## CaBiPO6 [P312]
revTPSS results
harmonic mean of the directional hole effective masses: 4.098 m₀

## Pd5GaP [P4/mmm]
MACE-MPA-0 (machine-learned potential) results
Hill shear modulus: 57.32 GPa
polycrystalline Young's modulus (Hill): 152.8 GPa
elastic stiffness coefficient c11: 209.7 GPa
elastic stiffness coefficient c12: 134.6 GPa
elastic stiffness coefficient c13: 115.2 GPa
elastic stiffness coefficient c33: 218.5 GPa

## ZrCu4Mg [F-43m]
PBEsol results
Poisson's ratio (Hill): 0.294
longitudinal sound velocity vl (polycrystalline): 5.434 km s⁻¹
speed of sound (shear waves, polycrystal): 2.934 km s⁻¹
Debye characteristic temperature from elastic data: 403.7 K

## AgInS2 [Amm2]
AM05 results
remark: doubtful: it includes the strain energy of another functional's geometry
energy difference ΔE with respect to the Pmn21 ordered configuration: 15.99 meV atom⁻¹

## SrSnTi2O6 [R3]
LDA+U results
calculated energy gap: 2.35 eV

## PdPt3GeSi3 [R3], on the lattice of PdNi3GeSi3
r2SCAN results
calculated energy gap: 0.00 eV

## Ti2Au2AlTl [P-4m2]
LDA results
bulk modulus B: 133 GPa

## Sn4Se5 [I4/m]
PBEsol results
volume per atom: 26.6 Å3/atom